Calculated properties

Crystal & Symmetry & Theory & θ$_D$ from the mean sound velocity [K] \\
\hline
Mo$_5$Ti$_3$ & No. 5 & PBEsol & 387.8 \\